Computed values

cleavage of the Si–O bond in Si(CH₃)₃-OSiH₃, a molecular model of low-k organosilicate glass, by aqueous NH₃, 3 additional explicit water molecules, 1 M etchant, associative mechanism; LC-ωPBE-D3(BJ)/SMD//B3LYP-D4 (remark: this method missed its lab check); G(reactant complex) − G(separated reactants) at 25 °C: 33.6 kJ/mol; Gibbs free energy of the intermediate (adduct) relative to the separated reactants at 25 °C: 76.9 kJ/mol; ΔG of TS2 vs. separated reactants (Si–O cleavage, 25 °C): 111.4 kJ/mol; ΔG(separated reactants → product complex) at 25 °C: 79.0 kJ/mol
aqueous-phase reaction of HF₂⁻ with Si(SiH₃)₂(OH)-SiH₃ (Si cluster model) that breaks the Si-Si bond, 4 additional explicit water molecules, 1 M etchant, associative mechanism; PBE0-D3(BJ)/SMD//B3LYP-D4 (remark: this method missed its lab check); G(reactant complex) − G(separated reactants) at 25 °C: 16.3 kJ/mol; relative Gibbs free energy of TS1 (Si-F bond forming and 2 H transfers, 25 °C, separated reactants set to zero): 55.7 kJ/mol; relative free energy ΔG of the adduct IM1 at 25 °C (separated reactants taken as zero): 46.5 kJ/mol; Gibbs energy of the 2nd intermediate with respect to the infinitely separated reactants at 25 °C (bond ruptured, new group attached to the centre): 70.6 kJ/mol; Gibbs free energy of TS3 (2 H transfers) relative to the separated reactants at 25 °C: 72.9 kJ/mol; ΔG(separated reactants → product complex) at 25 °C: -55.7 kJ/mol
Ge-Ge bond oxidation by aqueous peracetic acid (Ge cluster model Ge(GeH₃)₂(OH)-GeH₃), microsolvated by 3 additional waters, 1 mol/L etchant, concerted oxidation; r2SCAN-D4/SMD//B3LYP-D4 (remark: this method missed its lab check); G(reactant complex) − G(separated reactants) at 25 °C: 14.2 kJ/mol; Gibbs energy of the transition state relative to the separated reactants (3 Ge-O bonds form, Ge-Ge breaks and O-O breaks, 25 °C): 73.9 kJ/mol; ΔG(separated reactants → product complex) at 25 °C: -351.2 kJ/mol
aqueous-phase Si–N bond cleavage by H2O in the silicon nitride model cluster Si(NH₂)₃-NHSiH₃, 3 additional explicit water molecules, pure water, associative mechanism; r2SCAN-D4/SMD//B3LYP-D4 (remark: this method missed its lab check); G(reactant complex) − G(separated reactants) at 25 °C: 6.3 kJ/mol; ΔG‡(TS1) vs. separated reactants (Si–O formation, 25 °C): 64.7 kJ/mol; relative free energy ΔG of the adduct IM1 at 25 °C (separated reactants taken as zero): -14.1 kJ/mol; relative free energy of the second transition structure (H transfer) at 25 °C, with the sum of the isolated reactants set to zero: 21.7 kJ/mol; ΔG(IM2) relative to isolated reactants (adduct, T = 25 °C): 17.5 kJ/mol; G(INT3, adduct) − G(separated reactants) at 25 °C: 4.3 kJ/mol
the aqueous cleavage of the Si-N bond of Si(NH2)3-N(CH3)SiH3 (a cluster model of SiCN) by F⁻, 3 further explicit waters, etchant at 1 mol/L, associative path; r2SCAN-D4/SMD//B3LYP-D4 (remark: this method missed its lab check); G(reactant complex) − G(separated reactants) at 25 °C: 24.3 kJ/mol; ΔG‡(TS1) vs. separated reactants (Si–F formation, 25 °C): 65.0 kJ/mol; relative free energy ΔG of the adduct IM1 at 25 °C (separated reactants taken as zero): 42.4 kJ/mol; relative free energy of the second transition structure (H transfer) at 25 °C, with the sum of the isolated reactants set to zero: 60.0 kJ/mol; ΔG(IM2) relative to isolated reactants (adduct, T = 25 °C): 57.7 kJ/mol; relative Gibbs energy of TS3 (Si-N scission, 25 °C, separated reactants = 0): 59.5 kJ/mol
aqueous cleavage of the In-O bond of In(OH)2(H2O)-OGa(OH)2(H2O) (a cluster model of an oxide of In, Ga, Zn or Sn, such as IGZO or ITO) by HF, pathway with the entering group first bound to the metal, at 1 M etchant with 3 more explicit waters; ωB97M-V/SMD//B3LYP-D4 (remark: this method missed its lab check; includes the metal's uptake of water; the metal may hold too few waters; forms with a further bridge, which can be much lower, were left out); G(reactant complex) − G(separated reactants) at 25 °C: -66.2 kJ/mol; TS1 Gibbs energy minus the sum of the isolated reactant Gibbs energies (In-F formation, In-O scission, T = 25 °C): -31.9 kJ/mol; G_rel of the intermediate after coordination of a new non-water ligand to the metal and before bond cleavage (25 °C, reference: separated reactants): -76.3 kJ/mol; ΔG of TS2 vs. separated reactants (In–O cleavage, 25 °C): -34.3 kJ/mol; ΔG(separated reactants → product complex) at 25 °C: -55.3 kJ/mol
the aqueous cleavage of the Si-Si bond of SiH2-SiH2 in the ring SiH2(SiH2)4 (a cluster model of amorphous silicon) by F⁻, 3 further explicit waters, etchant at 1 mol/L, associative path; r2SCAN-D4/SMD//B3LYP-D4 (remark: this method missed its lab check); G(reactant complex) − G(separated reactants) at 25 °C: 17.3 kJ/mol; ΔG‡(TS1) vs. separated reactants (Si–F formation, 25 °C): 54.5 kJ/mol; relative free energy ΔG of the adduct IM1 at 25 °C (separated reactants taken as zero): 49.3 kJ/mol; Gibbs energy of the 2nd intermediate with respect to the infinitely separated reactants at 25 °C (bond ruptured, new group attached to the centre): 76.0 kJ/mol; free energy of the third intermediate, with the bond cleaved and a new group attached to the centre, with respect to the isolated reactants at 25 °C: 72.2 kJ/mol; relative Gibbs energy of TS4 (hydrogen transfer, 25 °C, separated reactants taken as zero): 77.4 kJ/mol
Hf silicate Hf-O scission by OH⁻ (Hf(OH)₃-OSi(OH)₃ cluster, aqueous phase), explicit solvation by 3 extra waters, 1 molar etchant, hydrolytic mechanism; ωB97M-V/C-PCM//B3LYP-D4 (remark: this method missed its lab check; includes the metal's uptake of water; the metal may hold too few waters; forms with a further bridge, which can be much lower, were left out); G(reactant complex) − G(separated reactants) at 25 °C: -124.9 kJ/mol; activation free energy ΔG‡ for breaking the Hf-O bond at 25 °C (referenced to infinitely separated reactants): -60.9 kJ/mol; ΔG(separated reactants → product complex) at 25 °C: -100.6 kJ/mol
aqueous cleavage of the Ge-Ge bond of GeH3-GeH3 (a cluster model of germanium) by OH⁻, reactants plus 3 explicit H2O, etchant conc. 1 M, direct non-adduct route; r2SCAN-D4/SMD//B3LYP-D4 (remark: this method missed its lab check); G(reactant complex) − G(separated reactants) at 25 °C: 32.3 kJ/mol; free energy of the first transition state (Ge–O bond formation, Ge–Ge bond breaking and hydrogen transfer) with respect to the isolated reactants at 25 °C: 92.7 kJ/mol; G_rel of the intermediate after bond scission and attachment of a new group to the center (25 °C, reference: separated reactants): 78.8 kJ/mol; relative free energy of the second transition structure (H transfer) at 25 °C, with the sum of the isolated reactants set to zero: 89.7 kJ/mol; ΔG(separated reactants → product complex) at 25 °C: 33.5 kJ/mol
aqueous cleavage of the Si-O bond of SiF-O at a corner of the cube Si8O12, whose other corners bear H (a cluster model of SiO2) by H3PO4, 3 additional explicit water molecules, 1 M etchant, associative mechanism; ωB97M-V/C-PCM//B3LYP-D4 (remark: this method missed its lab check); G(reactant complex) − G(separated reactants) at 25 °C: 31.7 kJ/mol; ΔG‡(TS1) vs. separated reactants (Si–O formation, 25 °C): 57.9 kJ/mol; Gibbs free energy of the intermediate (adduct) relative to the separated reactants at 25 °C: 30.2 kJ/mol; G_rel of transition state 2 (H transfer and Si–O bond rupture, 25 °C, zero at the isolated reactants): 84.3 kJ/mol; ΔG(separated reactants → product complex) at 25 °C: 20.3 kJ/mol
the aqueous cleavage of the Hf-O bond of Hf(OH)3-OZr(OH)3 (a cluster model of doped or mixed HfO2) by HF, 3 further explicit waters, etchant at 1 mol/L, a path on which the metal first binds the new group; ωB97M-V/C-PCM//B3LYP-D4 (remark: this method missed its lab check; includes the metal's uptake of water; the metal may hold too few waters; forms with a further bridge, which can be much lower, were left out); G(reactant complex) − G(separated reactants) at 25 °C: -117.6 kJ/mol; ΔG‡(TS1) vs. separated reactants (Hf–F formation, 25 °C): -88.2 kJ/mol; G_rel of the intermediate after coordination of a new non-water ligand to the metal and before bond cleavage (25 °C, reference: separated reactants): -190.2 kJ/mol; ΔG of TS2 vs. separated reactants (Hf–O cleavage, 25 °C): -82.7 kJ/mol; ΔG(separated reactants → product complex) at 25 °C: -131.1 kJ/mol
breaking of the Si-Sn bond in a cluster model of SiGeSn, SiF₃-SnH₃, on reaction with HF₂⁻ in the aqueous phase, 3 additional explicit water molecules, 1 M etchant, associative mechanism; r2SCAN-D4/SMD//B3LYP-D4 (remark: this method missed its lab check); G(reactant complex) − G(separated reactants) at 25 °C: 18.3 kJ/mol; relative free energy ΔG of the adduct IM1 at 25 °C (separated reactants taken as zero): -13.4 kJ/mol; ΔG(separated reactants → TS2) for Si–F bond formation with transfer of H at 25 °C: -6.8 kJ/mol; ΔG(IM2) relative to isolated reactants (adduct, T = 25 °C): -29.9 kJ/mol; relative Gibbs energy of TS3 (Si-Sn scission, 25 °C, separated reactants = 0): -25.8 kJ/mol; free energy of the third intermediate, with the bond cleaved and a new group attached to the centre, with respect to the isolated reactants at 25 °C: -43.7 kJ/mol
wet-etch reaction in which aqueous F⁻ breaks the Si-Si bond of silicon modeled as a SiH₂(OH)-Si(OH)₃ cluster, 3 additional explicit water molecules, 1 M etchant, associative mechanism; PBE0-D3(BJ)/SMD//B3LYP-D4 (remark: this method missed its lab check); G(reactant complex) − G(separated reactants) at 25 °C: -0.8 kJ/mol; relative free energy ΔG of the adduct IM1 at 25 °C (separated reactants taken as zero): 20.5 kJ/mol; free energy of the second transition state (Si–Si bond breaking) with respect to the isolated reactants at 25 °C: 78.5 kJ/mol; Gibbs energy of the 2nd intermediate with respect to the infinitely separated reactants at 25 °C (bond ruptured, new group attached to the centre): 72.8 kJ/mol; Gibbs free energy of TS3 (2 H transfers) relative to the separated reactants at 25 °C: 68.3 kJ/mol; ΔG(separated reactants → product complex) at 25 °C: -96.2 kJ/mol
Hf silicate Hf-O scission by HF₂⁻ (HfF₃-OSi(OH)₃ cluster, aqueous phase), pathway with the entering group first bound to the metal, at 1 M etchant with 3 more explicit waters; r2SCAN-D4/SMD//B3LYP-D4 (remark: this method missed its lab check; includes the metal's uptake of water; the metal may hold too few waters; forms with a further bridge, which can be much lower, were left out); G(reactant complex) − G(separated reactants) at 25 °C: -103.4 kJ/mol; ΔG‡(TS1) vs. separated reactants (Hf–F formation, 25 °C): -65.1 kJ/mol; ΔG for forming the first intermediate, with the bond unbroken and a new non-water ligand on the metal, from the separate reactants at 25 °C: -121.2 kJ/mol; relative free energy of the second transition structure (H transfer) at 25 °C, with the sum of the isolated reactants set to zero: -119.2 kJ/mol; relative free energy of the bond-intact second intermediate bearing a new non-aqua ligand on the metal (25 °C, sum of isolated reactants set to zero): -114.7 kJ/mol; relative Gibbs energy of TS3 (Hf-O scission, 25 °C, separated reactants = 0): -81.2 kJ/mol
In-N bond breaking by H2O in the water-solvated In(OH)₂(H₂O)-NH₂ cluster model of InN, hydrolyzed in pure water, 3 more waters included explicitly; LC-ωPBE-D3(BJ)/SMD//B3LYP-D4 (remark: this method missed its lab check; includes the metal's uptake of water; the metal may hold too few waters); G(reactant complex) − G(separated reactants) at 25 °C: 1.4 kJ/mol; activation free energy ΔG‡ for breaking the In-N bond at 25 °C (referenced to infinitely separated reactants): 42.7 kJ/mol; ΔG(separated reactants → product complex) at 25 °C: 16.2 kJ/mol
oxidative attack of H₂O₂ on the Ge–Ge bond of the SiGe model cluster GeH(GeH₃)(SiH₃)-GeH₃ in aqueous solution, microsolvated by 3 additional waters, 1 mol/L etchant, concerted oxidation; ωB97M-V/C-PCM//B3LYP-D4 (remark: this method missed its lab check); G(reactant complex) − G(separated reactants) at 25 °C: 44.9 kJ/mol; ΔG(separated reactants → product complex) at 25 °C: -303.3 kJ/mol